* RuSi (ruthenium monosilicide) in Pm-3m, uniaxial tension along [111] superimposed on a constant hydrostatic pressure of 8 GPa, other stress components relaxed, stress and strain relative to the hydrostatic state: r2SCAN length of the most stretched Ru–Si bond at 0% tensile strain 2.500 Å, length of the most stretched Ru–Si bond at 1% tensile strain 2.525 Å, length of the most stretched Ru–Si bond at 2.5% tensile strain 2.563 Å, length of the most stretched Ru–Si bond at 5% tensile strain 2.625 Å, length of the most stretched Ru–Si bond at 7.5% tensile strain 2.688 Å